CsGeO₆Cl (#149), +1.6% strain applied along the [112̄0] axis by optB88-vdW -> calculated smallest direct gap 2.522 eV
NiO (Fm-3m), spins alternating (001) planes by HSEsol -> total magnetic moment per atom 0.0 μ_B/atom
LaAu₂Li₂ (#139), under biaxial strain of +1.6% in the (001) plane, other dimensions fixed by TM -> calculated electronic band gap 0.0 eV
MnIn₂SnO₆ (#146), (101̄0) biaxial strain, ε = +3% by HSE06 hybrid DFT -> total magnetic moment per atom 0.5 μ_B/atom
Co₂AlGe (#225) by DFT-LDA -> total magnetic moment per atom 0.3 μ_B/atom
Ir₂C (#58), keeping the Co₂C lattice by DFT-LDA -> density of states N(E) averaged over approximately E_F ± 0.2 eV 0.302 states/eV per atom
NbW₂CN₂ (#38), -3% strain applied along the [100] axis by DFT (PBEsol) -> volume per atom 10 Å³ per atom
FeOBr (#13) by B1WC (remark: doubtful) -> calculated electronic band gap 2.2 eV
V₂CrB₆ (#191) by rSCAN -> total magnetic moment per atom 0.2 μ_B/atom
Ga₄B₃Sb₇ (#146) by DFT (PBEsol) -> reciprocal of the direction-averaged inverse hole effective mass 0.131 m_e
Sc2AgCu2 (I4/mmm) by HSE06 hybrid DFT -> volume per atom 17 Å³ per atom
C10H3Br2Cl2IN2 (P1), at 2 GPa by HISS (remark: doubtful) -> electron band mass 2.59 m_e
SnPb₉Si₂ (#115) by HSE12s -> calculated electronic band gap 0.0 eV
BaCaZn₂Sn₂ (#44), at 1 GPa by r2SCAN meta-GGA -> volume per atom 28 Å³ per atom
Rb₂K₂Ag₂AsP (#1), ordered, space group P1, 67% unlike pairs by r2SCAN meta-GGA -> formation energy from the elements -0.5 eV/atom
Hf₂SnS₃Se₃ (#156) by LAK (remark: doubtful: it includes the strain energy of another functional's geometry) -> formation energy from the elements -1.2 eV/atom
In₅AlP₃Sb₃ (#38) by HSE03 -> density of states N(E) averaged over approximately E_F ± 0.4 eV 0.306 states/eV per atom
B₂Al₄As₅P (#156) by DFT (PBEsol) -> polycrystalline shear modulus in the Voigt-Reuss-Hill approximation 47.97 GPa, Young's modulus (Voigt–Reuss–Hill average) 121.1 GPa, C11 147.5 GPa, C12 47.90 GPa, C13 41.76 GPa
Nb5S2 (I4/mmm) by mBEEF -> calculated electronic band gap 0.0 eV
MgGeTeO₆ (#149) by r2SCAN meta-GGA -> electron band mass 0.38 m_e
Pb₃Cd₂Te₅ (#166) by AM05 (remark: doubtful: it includes the strain energy of another functional's geometry) -> formation energy from the elements -0.3 eV/atom
Al₂Hf₂O₇ (#12) by HSE06 hybrid DFT -> mean distance d_avg of the 4 nearest atoms from the Al site 1.774 Å
SiC₇ (#8) by r2SCAN meta-GGA -> volume per atom 7 Å³ per atom
Ti₃Co₂Ni (#15), -0.75% strain applied along the [001] axis by vdW-DF -> density of states N(E) averaged over approximately E_F ± 0.4 eV 0.744 states/eV per atom
RbSeO₂F (#11), (001) biaxial strain, ε = -0.8% by HSE06 hybrid DFT -> calculated smallest direct gap 5.207 eV, reciprocal of the direction-averaged inverse hole effective mass 3.586 m_e, E_strain 0.563 meV per atom, average of the two in-plane principal stresses (tension taken as positive) -0.346 GPa
Mg₃ZnHg₂S₄Se₂ (#1) by r2SCAN-L (remark: doubtful: it includes the strain energy of another functional's geometry) -> formation energy from the elements -1.0 eV/atom
YScZr6Cu4 (Pmm2) by MACE-MPA-0 (machine-learned potential) -> volume per atom 20 Å³ per atom
CsReCl₆ (#166), at 3 GPa by r2SCAN meta-GGA -> volume change -13.53 %
CaPtGa₆ (#123) by MS-PBEl -> volume per atom 19 Å³ per atom
FeZnGe2O6 (R3) by PET-OMat-S (machine-learned potential) -> C44 25.44 GPa, ν_H 0.352, polycrystalline longitudinal elastic wave velocity v_l 6.244 km s⁻¹, transverse sound velocity v_t of the polycrystalline aggregate 2.987 km s⁻¹, Debye temperature from elastic constants 457.1 K
Co₃Ni₃Sn₂ (#6) by HSE06 hybrid DFT -> density of states N(E) averaged over approximately E_F ± 0.2 eV 0.288 states/eV per atom, spin polarization P close to the Fermi level -4.74 %, maximum local spin moment 1.878 μ_B
LiH₃O₂ (#12) by HSE06+D3 -> calculated smallest direct gap 7.050 eV, reciprocal of the direction-averaged inverse hole effective mass 3.225 m_e